Computed values

| crystal | space group | functional | result |
|---|---|---|---|
| C8H12BrNO3 | P1 | r2SCAN+rVV10 | number of electrons in occupied 2p states per C atom 2.7; DOS-weighted average of E − E_VBM over occupied C 2p states -5.30 eV; number of electrons in occupied 1s states per H atom 0.7; DOS-weighted average of E − E_VBM over occupied H 1s states -5.31 eV; number of electrons in occupied 2p states per O atom 4.5; DOS-weighted average of E − E_VBM over occupied O 2p states -3.43 eV |
| HgK2Br2Cl2 | Pbam | r2SCAN+rVV10 | number of electrons in occupied 3p states per K atom 6.0; DOS-weighted average of E − E_VBM over occupied K 3p states -11.76 eV; number of electrons in occupied 5d states per Hg atom 10; DOS-weighted average of E − E_VBM over occupied Hg 5d states -5.22 eV; number of electrons in occupied 4p states per Br atom 5.7; DOS-weighted average of E − E_VBM over occupied Br 4p states -1.02 eV |
| Tl2SiTe3 | P-1 | r2SCAN+rVV10 | number of electrons in occupied 5p states per Te atom 4.3; DOS-weighted average of E − E_VBM over occupied Te 5p states -2.11 eV |
| Sr12Cu5In | Immm | r2SCAN | number of electrons in occupied 3d states per Cu atom 9.9; occupied Cu 3d band center relative to the Fermi level -2.88 eV; number of electrons in occupied 5s states per In atom 1.7; occupied In 5s band center relative to the Fermi level -4.82 eV; number of electrons in occupied 5p states per In atom 3.7; occupied In 5p band center relative to the Fermi level -0.78 eV |
| La3NiSi3 | C2/m | r2SCAN | number of electrons in occupied 5d states per La atom 2.3; occupied La 5d band center relative to the Fermi level -2.12 eV; number of electrons in occupied 4f states per La atom 0.2; occupied La 4f band center relative to the Fermi level -1.61 eV; number of electrons in occupied 3d states per Ni atom 8.8; occupied Ni 3d band center relative to the Fermi level -2.05 eV |
| intermetallic YRh4Sn6 | I-42m | r2SCAN | number of electrons in occupied 4d states per Y atom 1.9; occupied Y 4d band center relative to the Fermi level -3.04 eV; number of electrons in occupied 4d states per Rh atom 8.5; occupied Rh 4d band center relative to the Fermi level -3.13 eV; number of electrons in occupied 5s states per Sn atom 1.4; occupied Sn 5s band center relative to the Fermi level -8.08 eV |
| Ag2SiS3 | C2/c | r2SCAN | number of electrons in occupied 4d states per Ag atom 9.8; DOS-weighted average of E − E_VBM over occupied Ag 4d states -3.57 eV; number of electrons in occupied 3p states per Si atom 2.2; number of electrons in occupied 3p states per S atom 4.7; DOS-weighted average of E − E_VBM over occupied S 3p states -3.49 eV |
| SrSn6Bi2 | C2/m | r2SCAN+rVV10 | number of electrons in occupied 5s states per Sn atom 1.6; occupied Sn 5s band center relative to the Fermi level -7.09 eV; number of electrons in occupied 5p states per Sn atom 2.6; occupied Sn 5p band center relative to the Fermi level -3.00 eV; number of electrons in occupied 6s states per Bi atom 1.8; occupied Bi 6s band center relative to the Fermi level -10.89 eV |
| Ag2RhBr6 (silver rhodium bromide) | P-31m | r2SCAN+rVV10 | number of electrons in occupied 4d states per Ag atom 9.8; occupied Ag 4d band center relative to the Fermi level -2.72 eV; number of electrons in occupied 4d states per Rh atom 7.8; occupied Rh 4d band center relative to the Fermi level -2.54 eV; number of electrons in occupied 4p states per Br atom 5.3; occupied Br 4p band center relative to the Fermi level -2.76 eV |
| intermetallic TiRh2Al8 | Immm | r2SCAN | number of electrons in occupied 3d states per Ti atom 3.2; occupied Ti 3d band center relative to the Fermi level -1.33 eV; number of electrons in occupied 4d states per Rh atom 8.5; occupied Rh 4d band center relative to the Fermi level -3.21 eV; number of electrons in occupied 3p states per Al atom 2.1; occupied Al 3p band center relative to the Fermi level -3.81 eV |
| TaCrGaC (tantalum chromium gallium carbide) | P63mc | r2SCAN | number of electrons in occupied 4p states per Ga atom 2.2; occupied Ga 4p band center relative to the Fermi level -3.29 eV; number of electrons in occupied 2p states per C atom 3.3; occupied C 2p band center relative to the Fermi level -4.82 eV |
| La2SeS | R-3m | r2SCAN+rVV10 | number of electrons in occupied 5d states per La atom 2.1; number of electrons in occupied 4f states per La atom 0.2; occupied La 4f band center relative to the Fermi level -2.38 eV; number of electrons in occupied 4p states per Se atom 4.5; occupied Se 4p band center relative to the Fermi level -4.28 eV; number of electrons in occupied 3p states per S atom 4.4 |